Relaxed structures from a DFT study of an N dangling bond (backed by three Si) near the interface of Si3N4 on Si(111)

They can include metastable forms and reference structures, such as a clean host or a free molecule. Learned potentials proposed many of the starting structures, and made any amorphous part.

A reaction's end (H27N83Si172), relaxed in HSE06:
282
Lattice="11.5491 0 0 0 13.3358 0 -0.9832 0.6514 26.3475" pbc="T T T"
Si 1.613 3.384 0.496
Si 7.437 6.501 0.455
Si 11.145 6.685 0.481
Si 3.621 6.926 0.57
Si 1.782 10.183 0.649
Si 11.224 0.307 0.735
Si 5.286 3.598 0.704
Si 5.696 10.206 0.71
Si 3.495 0.184 0.772
Si 9.322 10.233 0.926
Si 9.354 3.382 0.992
Si 7.491 0.185 1.15
Si 1.648 5.687 1.185
Si 11.319 9 1.264
Si 7.478 8.847 1.389
Si 5.448 5.76 1.528
Si 3.686 9.105 1.45
Si 1.576 12.394 1.493
Si 5.469 12.403 1.549
Si 3.49 2.383 1.569
Si 7.267 2.479 1.604
Si 9.328 5.66 1.596
Si 11.33 2.407 1.719
Si 9.433 12.418 1.802
Si 1.674 5.694 3.666
Si 11.326 9.019 3.716
Si 7.45 8.983 3.79
Si 3.636 9.06 3.81
Si 3.558 2.393 3.913
Si 7.388 2.424 3.941
Si 9.353 5.714 3.932
Si 5.514 5.751 3.889
Si 1.631 12.4 3.863
Si 5.485 12.412 3.888
Si 11.306 2.385 4.027
Si 9.427 12.393 4.081
Si 1.693 7.909 4.533
Si 3.567 4.623 4.633
Si 9.4 7.953 4.619
Si 7.421 11.25 4.598
Si 3.571 11.276 4.611
Si 1.671 1.261 4.745
Si 5.485 1.291 4.708
Si 9.33 1.308 4.747
Si 7.417 4.628 4.716
Si 11.319 4.633 4.653
Si 5.523 7.959 4.674
Si 11.333 11.213 4.686
Si 1.693 7.913 6.927
Si -0.256 4.612 7.018
Si 3.587 4.604 7.02
Si 9.379 7.945 6.982
Si 5.513 7.96 7.026
Si -0.234 11.274 7.024
Si 3.589 11.281 6.953
Si 7.41 11.28 6.971
Si 1.677 1.276 7.089
Si 5.511 1.293 7.057
Si 9.336 1.286 7.094
Si 7.441 4.62 7.057
Si 1.689 10.147 7.716
Si 9.349 10.179 7.709
Si -0.236 6.83 7.757
Si 3.601 6.813 7.799
Si 7.434 6.846 7.788
Si 5.494 10.19 7.796
Si -0.265 13.517 7.841
Si 3.608 13.475 7.799
Si 1.653 3.514 7.851
Si 5.528 3.515 7.862
Si 9.358 3.501 7.864
Si 7.403 13.491 7.864
Si 1.687 10.183 10.037
Si 9.346 10.183 10.031
Si -0.234 6.82 10.104
Si 7.412 6.833 10.135
Si 3.627 13.469 10.132
Si 1.642 3.522 10.228
Si 5.565 3.513 10.248
Si 9.344 3.478 10.24
Si 3.623 6.787 10.167
Si 5.49 10.193 10.157
Si -0.259 13.555 10.211
Si 7.396 13.485 10.256
Si -0.256 9.081 10.705
Si 3.607 2.364 10.837
Si 3.554 9.026 10.832
Si 7.438 9.069 10.83
Si 9.351 5.74 10.863
Si 1.688 12.398 10.875
Si 9.369 12.37 10.88
Si 1.679 5.757 11.011
Si -0.282 2.444 11.123
Si 5.545 5.728 11.105
Si 5.467 12.365 11.111
Si 7.442 2.348 11.161
Si -0.285 9.088 12.991
Si 3.605 2.364 13.135
Si 3.469 9.051 13.144
Si 7.387 9.09 13.146
Si 9.344 5.807 13.181
Si 9.376 12.351 13.203
Si 1.664 12.461 13.211
Si 1.768 5.81 13.399
Si 5.591 5.742 13.549
Si 5.392 12.328 13.547
Si 7.465 2.305 13.636
Si -0.301 2.578 13.56
Si 9.354 8.051 13.854
Si -0.206 11.26 13.885
Si 1.667 1.375 14.034
Si 5.427 8.1 13.998
Si 7.441 11.256 14.009
Si 3.64 4.491 14.093
Si 1.519 8.07 14.063
Si -0.265 5.044 14.198
Si 3.38 11.127 14.165
Si 9.532 1.068 14.297
Si 5.316 1.223 14.339
Si 7.627 4.651 14.329
H 7.624 11.055 15.479
N 9.661 8.229 15.568
N 5.378 8.71 15.618
N 0.141 11.23 15.622
N 1.965 1.457 15.739
N 3.538 3.89 15.696
H 7.117 2.141 15.806
N -0.562 5.884 15.805
N 1.025 8.442 15.778
N 2.994 10.462 15.804
H 9.351 9.12 15.939
N 9.839 13.585 15.856
N 8.088 4.791 16.019
N 4.787 1.245 16.069
H 6.135 8.374 16.208
Si 3.35 2.252 16.311
Si -0.44 7.633 16.287
Si 1.323 10.114 16.31
H 1.535 0.795 16.387
Si 9.704 5.02 16.629
Si 4.295 9.584 16.622
H -0.291 3.208 16.679
Si -0.59 12.4 16.66
N 7.171 2.244 16.817
N 10.287 3.411 16.872
Si 8.762 13.373 17.201
Si 7.115 3.939 17.264
Si 4.038 4.397 17.287
N 7.042 13.019 17.268
Si 5.948 1.158 17.378
N 5.643 4.61 17.512
H 3.223 7.639 17.504
H 8.182 7.931 17.518
H 3.515 12.438 17.575
H 2.011 5.422 17.695
N 5.214 10.579 17.676
N 9.665 11.917 17.668
N 0.645 13.059 17.727
N 3.647 8.519 17.784
N 3.268 2.879 17.893
N 10.831 8.191 18.001
N 0.996 10.409 18.012
Si 6.61 11.514 18.033
N 2.951 5.53 18.053
N 9.535 5.84 18.13
H 0.297 0.549 18.206
Si 9.654 2.723 18.297
N 9.392 1.047 18.437
Si 9.264 7.47 18.379
N 7.845 10.372 18.525
N 3.218 12.168 18.506
N 8.187 3.624 18.647
Si 1.554 11.941 18.703
H 9.957 5.374 18.921
N 5.137 1.436 19.016
Si 0.092 9.345 19.021
Si 9.241 11.215 19.138
H 0.144 3.532 19.181
Si 4.449 11.167 19.175
Si 4.424 8.395 19.291
N -0.592 2.894 19.45
N 6.11 8.122 19.359
H 7.334 1.081 19.542
Si 3.772 2.559 19.455
N 5.886 12.071 19.478
Si 7.323 9.264 19.663
Si 3.105 5.575 19.763
Si 8.692 0.668 19.943
H 1.642 1.764 19.92
H -0.512 6.889 19.925
N 8.443 7.807 19.973
N 10.348 10.148 19.996
N 3.717 7.135 20.147
Si 7.807 4.184 20.184
Si 5.582 13.584 20.168
N 4.086 4.157 20.278
N 6.621 5.419 20.298
N 1.191 8.988 20.338
N 4.119 9.825 20.26
N 8.597 12.328 20.318
N 1.507 11.96 20.437
N 2.449 1.985 20.496
H 10.558 6.777 20.479
Si 6.815 7.025 20.461
N 1.58 6.078 20.588
Si 2.216 7.683 20.841
H 9.04 7.931 20.793
N 9.303 4.53 20.948
Si 10.379 3.149 21.024
N 9.173 1.812 21.158
N 6.792 3.244 21.239
Si 5.524 4.413 21.229
N 7.192 9.936 21.206
N 4.374 12.948 21.261
Si 1.366 10.477 21.361
N 6.565 0.661 21.562
Si 2.766 12.513 21.611
Si 7.75 11.536 21.709
N 0.361 3.889 21.811
Si 10.223 10.074 21.773
Si 7.614 1.957 21.974
Si 0.717 5.543 21.959
Si 3.768 9.661 22.028
N 6.527 7.354 22.14
Si 2.07 1.968 22.21
N 2.736 10.941 22.333
N 2.728 8.275 22.38
Si 9.444 5.02 22.548
Si 6.595 8.977 22.535
N 0.154 10.414 22.51
N -0.79 6.144 22.617
N 9.128 11.133 22.587
Si 5.494 13.135 22.565
N 9.627 8.662 22.748
N 2.432 13.682 22.76
N 5.203 4.982 22.876
N 6.548 11.896 23.001
H 2.68 5.532 23.11
N 5.08 9.565 23.057
N 0.599 1.896 23.203
N 3.331 2.695 23.258
N 8.075 5.52 23.329
N 1.748 5.887 23.314
N 9.942 3.57 23.389
Si 6.471 6.112 23.389
Si 0.089 3.494 23.503
N 7.807 1.89 23.671
Si 10.499 7.458 23.679
Si 1.992 7.553 23.786
Si 8.911 9.89 23.774
Si 3.3 1.076 24.024
Si 4.399 3.85 24.006
N 4.963 13.9 24.008
N 0.438 8.202 24.148
N 7.289 9.525 24.066
Si 5.958 10.659 24.063
Si 0.189 9.936 24.172
Si 6.354 1.518 24.562
Si 9.12 2.648 24.591
Si 0.59 1.694 24.909
N 5.602 2.976 24.881
N 10.167 10.139 24.899
Si 8.361 5.703 25.014
H 3.91 8.025 24.981
H 1.998 11.223 24.952
N 0.625 3.476 25.169
H 6.287 3.648 25.221
N 6.741 6.45 25.155
N 9.683 6.879 25.153
N 2.98 7.675 25.181
H 4.959 12.251 25.214
H 3.38 5.566 25.323
N 1.117 10.837 25.262
H 10.119 11.064 25.305
N 2.168 0.984 25.385
N 10.35 1.458 25.358
N 3.888 4.694 25.395
N 5.082 11.252 25.379
N 8.551 4.031 25.591
H 7.66 13.316 25.609
H 8.15 11.269 25.836
N 7.069 0.76 25.866
